Calculated properties

crystal & space group & method & volume [Å^3/atom] \\
\hline
Al₃N₅NiSi & Pmna & r2SCAN & 10 \\
NaSrCd2GeBi & P-3m1 & r2SCAN+rVV10 & 26 \\
KCd4BiAs4 & P2/m & r2SCAN+rVV10 & 25 \\
ZrV₂O₅ (zirconium vanadium oxide) & C2/c & r2SCAN+U & 11 \\